With PBEsol+U, we obtain for a (010)-oriented monoclinic Cu₂S₃Sn surface (t_film = 17.1 Å) (remark: doubtful: it includes the strain energy of another functional's geometry) a surface energy per unit area of 0.55 J m⁻². With r²SCAN, we obtain for the (100) surface of anhydrite II (CaO₄S) (t_film = 10.5 Å) a theoretical bandgap of 6.42 eV. With PET-MAD-S 1.6 (machine-learned potential), we obtain for the (11-20) surface of Ga2NAs (R3m) (7.2 Å film) a surface energy per unit area of 0.26 J m⁻². With PBE, we obtain for Ge₂In₂O₇ (Fd3̄m) an a-axis length of 9.874 angstrom, a density ρ of 6.720 g/cm^3, an average distance from each atom to its closest neighbor of 1.974 angstrom and a Ge–neighbour distance averaged over the 6 closest atoms of 1.913 angstrom. Calculations on a (101̄0)-oriented FeMnTe₂ surface (P3̄m1) (t_film = 3.5 Å) with PBEsol (remark: doubtful) yield a spin polarization near the Fermi level of -44.40 %. Calculations on In3Al2AsSb4 (R3m) with PET-OMat-S (machine-learned potential) yield a lowest q = 0 optical phonon frequency ν_opt (minus sign if imaginary) of 25.88 cm⁻¹. With revPBE, we obtain for Zn on the Ga site in Al₅As₇Ga₂ (P1) (1 in every 4 substituted) a theoretical max. energy gap near E_F of 1.454 eV and a theoretical highest occupied to lowest unoccupied eigenvalue gap of 0.000 eV. Calculations on a (112̄0)-oriented MgTe₂Zn surface (R3m) (t_film = 11.0 Å) with HSE06@PBE yield a conduction band minimum below the vacuum level of 3.18 eV. With LDA, we obtain for Cl on the Se site (site 1 of 3) in nevskite (BiSe) (1 in every 18 substituted) (remark: doubtful: it includes the strain energy of another functional's geometry) a substitution energy E_sub of -0.48 eV. With PBEsol, we obtain for a (0001)-oriented C40 Ge₂Ta surface (t_film = 11.2 Å) a density of electronic states g(E) within roughly 0.2 eV on either side of the Fermi level of 0.711 states/eV per atom. Calculations on Br₂Cs₂I₄Sn (Imm2) with PBEsol yield an E_form of -1.22 eV/atom. Calculations on Cu₂O₃Zn (Pmmn) with MACE-MPA-0 (machine-learned potential) yield an E_form of -0.91 eV/atom. Calculations on Sb substituting for Se in Mg6S5Se (P3m1) (1 in 4) with LDA yield an a-axis length of 3.996 angstrom, a unit-cell edge length c of 19.72 angstrom, a mean dopant-site bond length (CN = 4) of 2.707 angstrom and a ΔV/V (per-atom volumes) of 1.012 %. Calculations on AuLiSn₂ (P3̄m1) with PET-OMAD-S (machine-learned potential) yield an E_form of -0.31 eV/atom. With LDA, we obtain for neutral antisite Hf on the Ta sublattice (site 1 of 2) in HfSi₄Ta₂Zr (Pmm2) (relative to the pure elements, supercell of 32 atoms) a defect formation energy of -0.27 eV. Calculations on a sheet of MoSeTe (P-3m1) (3 layers) with GLLB-SC yield an electron band mass of 0.62 mₑ.